{"compound": "zinc-blende AlP", "space_group": "F-43m", "system": "Ge on Al's site", "method": "HSE06 hybrid DFT", "distance from the Ge atom to its nearest neighbour, P (charge +1) [Å]": 2.35, "displacement of the Ge atom from the lattice site (charge +1) [Å]": 0.02}